First-principles data

Calculations on SrPbTi2O6 (space group I4mm) (-2.25% uniaxial strain along [001], other dimensions held) with DFT-PBEsol yield a calculated smallest direct gap of 2.035 eV.

With DFT-HSE06, we obtain for ordered KTa₀.₅Nb₀.₅O₃ (space group R3m, #160) (biaxially strained by +3% in the (0001) plane) a calculated smallest direct gap of 3.850 eV.

Calculations on β-NaS with TPSS yield a calculated smallest direct gap of 1.481 eV.

With PW91, we obtain for a sheet of BiCl3 a calculated smallest direct gap of 3.346 eV.

Calculations on AgCu₂Cl₃ (silver copper chloride) (space group I4̄m2, #119) with DFT-HSE06 yield a calculated smallest direct gap of 2.068 eV.

Calculations on Mg₅Zn₂O₇ (magnesium zinc oxide) (space group C2/m, #12) (under uniaxial strain of +1.5% in the [010] direction) with HSE06@PBE yield a calculated smallest direct gap of 5.324 eV.

Calculations on Ga2PSb (space group P-4m2) (+2% biaxial strain in the (001) plane) with GW (G0W0 from PBE) yield a calculated smallest direct gap of 0.681 eV.

With HSE06@PBE, we obtain for ZnSiSe₃ (space group Cm, #8) (pressurized to 1 GPa) a calculated smallest direct gap of 1.201 eV.